Computed values

With CCSD(T)//PBE0-D3(BJ), we obtain for the gas-phase reaction SeH(NHtBu) → SeH(NH2) + Me2C=CH2 (remark: not checked against measurements) a reaction enthalpy at 298 K of 76.6 kJ mol⁻¹. Calculations on the gas-phase reaction Se(NMe2)2 + NH3 → Se(NH2)(NMe2) + HNMe2 with ωB97M(2)//PBE0-D3(BJ) (remark: not checked against measurements) yield a reaction enthalpy at 298 K of 18.0 kJ mol⁻¹. Calculations on the gas-phase reaction Zn(C2H5)I → Zn(C2H5) + I with CCSD(T)//PBE0-D3(BJ) (remark: not checked against measurements) yield a reaction enthalpy at 298 K of 339.9 kJ mol⁻¹. With CCSD(T)//PBE0-D3(BJ), we obtain for the gas-phase reaction cyclo[CH(CH3)CH2CH2CH2CH2] → cyclo[CH(CH3)CH2CH2CHCH] + H2 (remark: not checked against measurements) a reaction enthalpy at 298 K of 113.2 kJ mol⁻¹. Calculations on the protolytic cleavage of a ligand from Al(CH3)3 by (CH3)3CNH2 yielding Al((CH3)3CNH)(CH3)2 and CH4 in the gas phase with PBE0-D3(BJ)//ωB97X-D3(BJ) yield an enthalpy of reaction at 298 K of -94.7 kJ mol⁻¹. Calculations on the gas-phase reaction HCOOH → HCO + OH with optB88-vdW//PBE0-D3(BJ) (remark: not checked against measurements) yield a reaction enthalpy at 298 K of 454.0 kJ mol⁻¹. With ωB97M-V//PBE0-D3(BJ), we obtain for the gas-phase reaction Al(CH3CH(CH2)CH3)2(hfac) → Al(CF2C(O)CHC(CF3)O)(CH3CH(CH2)CH3) + CH3CH(CH2F)CH3 (hfac: hexafluoroacetylacetonate) (remark: not checked against measurements) a reaction enthalpy at 298 K of 112.1 kJ mol⁻¹. Calculations on the insertion SiHCl3(g) + SiF2(g) → SiHCl2SiClF2(g) with r2SCAN-D4//ωB97X-D3(BJ) yield an enthalpy of reaction at 298 K of -145.9 kJ mol⁻¹. Calculations on the protonolysis reaction SiHCl3(g) + (CH3)2NNH2(g) → SiCl3NHN(CH3)2(g) + H2(g) with CCSD(T)//ωB97X-D3(BJ) yield an enthalpy of reaction at 298 K of -67.9 kJ mol⁻¹. Calculations on the gas-phase ligand exchange Zn(C2H5)2 + AlI3 → Zn(C2H5)I + Al(C2H5)I2 with r2SCAN-D4//ωB97X-D3(BJ) (remark: not checked against measurements) yield an enthalpy of reaction at 298 K of -50.5 kJ mol⁻¹. Calculations on the gas-phase reaction Rh(allyl)(cod) + H2 → RhH(cod) + propene (cod: 1,5-cyclooctadiene) with ωB97M-V//PBE0-D3(BJ) (remark: not checked against measurements) yield a reaction enthalpy at 298 K of 103.4 kJ mol⁻¹, a ΔrG (298 K, 1 bar) of 82 kJ mol⁻¹, a ΔrG (500 K, 1 bar) of 68 kJ mol⁻¹ and a ΔrG (700 K, 1 bar) of 56 kJ mol⁻¹. With r2SCAN-D4//ωB97X-D3(BJ), we obtain for the gas-phase abstraction Nb((CH3)3CN)(N(CH3)2)3 + H → Nb(CH3C(CH2)(CH3)N)(N(CH3)2)3 + H2 (remark: the same calculation in ωB97M-V missed its lab check on transition metals' reaction enthalpies) an enthalpy of reaction at 298 K of -19.1 kJ mol⁻¹. Calculations on the gas-phase reaction GaCl2(NHiPr) → GaCl2(NH2) + propene with r2SCAN-D4//PBE0-D3(BJ) (remark: not checked against measurements) yield a reaction enthalpy at 298 K of 70.5 kJ mol⁻¹. With CCSD(T)//ωB97X-D3(BJ), we obtain for the vapor-phase conversion of In(CH3)3 and BH3 into InH(CH3)2 and BH2CH3 by exchange of ligands (remark: not checked against measurements) an enthalpy of reaction at 298 K of -27.6 kJ mol⁻¹. Calculations on the gas-phase reaction SnMe3(NEt2) → SnMe3(NHEt) + C2H4 with PBE0-D3(BJ) (remark: not checked against measurements) yield a reaction enthalpy at 298 K of 88.7 kJ mol⁻¹ and a ΔS_rxn at 298 K and 1 bar of 175 J/(mol K). Calculations on the gas-phase reaction CH3F → CH3 + F with optB88-vdW//PBE0-D3(BJ) (remark: not checked against measurements) yield a reaction enthalpy at 298 K of 474.7 kJ mol⁻¹. With r2SCAN-D4//ωB97X-D3(BJ), we obtain for the gas-phase reaction Si(CH3)3(N(CH3)2) + SiF(OH)(OSiH3)2 → Si(CH3)3(OSiF(OSiH3)2) + HN(CH3)2 (second reactant: a molecular model of a silanol beside a fluoride; surface modeled: silica) (remark: not checked against measurements) an enthalpy of reaction at 298 K of -76.7 kJ mol⁻¹. Calculations on the gas-phase protolysis RuCp2 + HCl → RuCpCl + CpH with ωB97M-V//ωB97X-D3(BJ) (remark: this method missed its lab check on transition metals' reaction enthalpies) yield an enthalpy of reaction at 298 K of 196.3 kJ mol⁻¹, a Gibbs free energy of reaction at 100 °C and 1 bar of 164.4 kJ mol⁻¹, a Gibbs free energy of reaction at 200 °C and 1 bar of 156.4 kJ mol⁻¹, a Gibbs free energy of reaction at 300 °C and 1 bar of 148.7 kJ mol⁻¹ and a Gibbs free energy of reaction at 400 °C and 1 bar of 141.1 kJ mol⁻¹. Calculations on the gas-phase reaction CH2CHOH → CH2CO + H2 with CCSD(T)//PBE0-D3(BJ) (remark: not checked against measurements) yield a reaction enthalpy at 298 K of 76.9 kJ mol⁻¹. Calculations on the gas-phase reaction H2O2 → 2 OH with r2SCAN+rVV10//PBE0-D3(BJ) (remark: not checked against measurements) yield a reaction enthalpy at 298 K of 195.8 kJ mol⁻¹. With r2SCAN-D4//ωB97X-D3(BJ), we obtain for the gas-phase silylation Cu(iPr-amd) + SiH4 → Cu(SiH3) + HiPr-amd (HiPr-amd: N,N'-diisopropylacetamidine, iPr-amd: N,N'-diisopropylacetamidinate) (remark: not checked against measurements) an enthalpy of reaction at 298 K of -11.1 kJ mol⁻¹. With RPBE//PBE0-D3(BJ), we obtain for the gas-phase reaction AlH2(iPr-amd) → AlH(CH3CH(CH3)NC(CH2)NCH(CH3)CH3) + H2 (iPr-amd: N,N'-diisopropylacetamidinate) (remark: not checked against measurements) a reaction enthalpy at 298 K of 143.5 kJ mol⁻¹. Calculations on the gas-phase abstraction SiH4 + Br → SiH3 + HBr with CCSD(T)//ωB97X-D3(BJ) yield an enthalpy of reaction at 298 K of 18.3 kJ mol⁻¹. With r2SCAN-D4//PBE0-D3(BJ), we obtain for the gas-phase reaction Si(nPr)4 → SiH(nPr)3 + propene (remark: not checked against measurements) a reaction enthalpy at 298 K of 119.4 kJ mol⁻¹.